formula; space group; case; theory; remark; ε_s; expt.
NaLiGeF6; P312, no. 149; -; r²SCAN; -; 4.7; -
KAgPtF6; P312, no. 149; constrained to the RbAgPtF6 lattice; GGA-PBEsol; -; 6.4; -
Ca2MgSe3; Cc; -; GGA-PBEsol; -; 6.8; -
Ga3AlP2As2; Fmm2; +3.6% shear strain between [010] and [001]; r²SCAN; -; 11.7; -
MgCd3S2Se2; Pm; -; GGA-PBEsol; doubtful; 9.4; -
YScV2O8; I-4; -1.5% biaxial strain in the (001) plane; r²SCAN; -; 19.2; -
ordered Mg0.5Cd0.25Zn0.25Se; P-42m, no. 111; -; r2SCAN+D3(BJ)-ATM; -; 8.0; -
ordered Rb2Se0.5Te0.5; R-3m, no. 166; -; r2SCAN+D4; -; 5.7; -
In3GaTeS3; Pm; +1.5% biaxial strain in the (001) plane, other dimensions held; GGA-PBEsol; doubtful; 23.2; -
Pb2SrS3; Immm, no. 71; -; GGA-PBEsol; -; 53.5; -
ordered Cd0.5Mg0.5S0.5Te0.5; Pmm2, no. 25; ε_biax = -0.75% in the (100) plane; GGA-PBEsol; doubtful; 9.2; -
Rb2AuH5; I4mm, no. 107; -; GGA-PBEsol; -; 6.3; -
ordered Na0.5K0.5H; R3m, no. 160; -; GGA-PBEsol; -; 10.8; -
CsNaZnO2; C2/c, no. 15; -; r2SCAN+D3(BJ)-ATM; -; 10.6; -
ZnSe; R3m; -; r²SCAN; -; 9.3; ZnSe (zincblende, F-43m): static permittivity = 9.2
LiZn2AlO4; I-42m, no. 121; -; r²SCAN; -; 7.1; -
Li2Ga2SeS3; C2; -; r²SCAN; -; 7.5; -
ordered Mg0.5Cd0.5O; Pmmn, no. 59; -; GGA-PBEsol; -; 20.4; -
CaGa2P2O7; R32, no. 155; -; r²SCAN; -; 9.7; -
Sr2AsCl; R-3m, no. 166; -; GGA-PBEsol; doubtful; 14.7; -
Lu6WO12; R-3; -; r2SCAN+D3(BJ); -; 22.7; -
LiAsF6; C2/m, no. 12; -; r²SCAN; -; 5.0; -
AgBC4P4; P-43m; -; GGA-PBEsol; -; 4.1; -
alpha-TeO2; P41212; -; GGA-PBEsol; -; 26.2; static permittivity = 23.4 (single crystal, 298 K)